Computed values

[HSE06+D3(BJ)] W_Hf near the a-HfO2/monolayer WSe2 interface, 2.7 Å deep in the a-HfO2 layer measured from interface 1, bonded to 7 O (remark: one site in one model; this method missed its lab check): +2/+1 transition energy above the valence-band top of single-layer WSe2 = 0.58 eV, (+2/+1) CTL below the CBM of monolayer WSe2 = 1.17 eV, (+2/+1) charge transition level above the VBM of amorphous HfO2 = 2.93 eV, depth of the (+2/+1) defect level below the conduction band edge of amorphous HfO2 = 2.63 eV, +1/0 transition energy above the valence-band top of single-layer WSe2 = 1.39 eV, (+1/0) CTL below the CBM of monolayer WSe2 = 0.36 eV
[HSE06+D3(BJ)] an O vacancy near the interface of amorphous Al2O3 on monolayer WSe2, 1.7 Å into the amorphous Al2O3 from interface 1 (remark: one site in one model; a metastable level; a lower structure may be missing; this method missed its lab check): +2/+1 transition energy above the valence-band top of single-layer WSe2 = 0.37 eV